[the Boltzmann equation for a metal (r²SCAN, scaled by Ziman's formula, with PBEsol's spin-orbit correction)] SrCu₄Sn₂ in I4/mcm, No. 140: Ziman resistivity ρe-ph at T = 77 K (r²SCAN plus SOC correction, if any) = 3.12 μΩ·cm
[the Boltzmann equation for a metal (r²SCAN, scaled by Ziman's formula, with PBEsol's spin-orbit correction)] Pt₇Sb in Fm3̄m, No. 225: Ziman resistivity ρe-ph at T = 77 K (r²SCAN plus SOC correction, if any) = 15.50 μΩ·cm
[the Boltzmann equation for a metal (r²SCAN, scaled by Ziman's formula, with PBEsol's spin-orbit correction)] Zr2Sn3Si in Pmma: Ziman resistivity ρe-ph at T = 77 K (r²SCAN plus SOC correction, if any) = 4.67 μΩ·cm
[the Boltzmann equation for a metal (r²SCAN, scaled by Ziman's formula, with PBEsol's spin-orbit correction)] Y3HgSe2 in Immm: Ziman resistivity ρe-ph at T = 77 K (r²SCAN plus SOC correction, if any) = 7.94 μΩ·cm
[the Boltzmann equation for a metal (r²SCAN, scaled by Ziman's formula, with PBEsol's spin-orbit correction)] NaTl₅Pb₅ in Cm, No. 8: Ziman resistivity ρe-ph at T = 77 K (r²SCAN plus SOC correction, if any) = 29.17 μΩ·cm
[the Boltzmann equation for a metal (r²SCAN, scaled by Ziman's formula, with PBEsol's spin-orbit correction)] Ta2W3Re2 in I4/mmm, spin-orbit: if heavy: Ziman resistivity ρe-ph at T = 77 K (r²SCAN plus SOC correction, if any) = 3.81 μΩ·cm
[the Boltzmann equation for a metal (r²SCAN, scaled by Ziman's formula, with PBEsol's spin-orbit correction)] ZrSnGe in Cmcm: Ziman resistivity ρe-ph at T = 77 K (r²SCAN plus SOC correction, if any) = 5.98 μΩ·cm
[the Boltzmann equation for a metal (r²SCAN, scaled by Ziman's formula, with PBEsol's spin-orbit correction)] Rb₃Au₇ in Cmmm, No. 65: Ziman resistivity ρe-ph at T = 77 K (r²SCAN plus SOC correction, if any) = 9.55 μΩ·cm
[the Boltzmann equation for a metal (r²SCAN, scaled by Ziman's formula, with PBEsol's spin-orbit correction)] Zr₃PbN in Cmcm, No. 63: Ziman resistivity ρe-ph at T = 77 K (r²SCAN plus SOC correction, if any) = 7.56 μΩ·cm
[the Boltzmann equation for a metal (r²SCAN, scaled by Ziman's formula, with PBEsol's spin-orbit correction)] Ti₅Sn₃ in P6₃/mcm, No. 193: Ziman resistivity ρe-ph at T = 77 K (r²SCAN plus SOC correction, if any) = 15.80 μΩ·cm
[the Boltzmann equation for a metal (r²SCAN, scaled by Ziman's formula, with PBEsol's spin-orbit correction)] Ta₃Se₂ in I4/mmm, No. 139: Ziman resistivity ρe-ph at T = 77 K (r²SCAN plus SOC correction, if any) = 6.76 μΩ·cm
[the Boltzmann equation for a metal (r²SCAN, scaled by Ziman's formula, with PBEsol's spin-orbit correction)] Sc₃Sb₂Se in Immm, No. 71: Ziman resistivity ρe-ph at T = 77 K (r²SCAN plus SOC correction, if any) = 3.47 μΩ·cm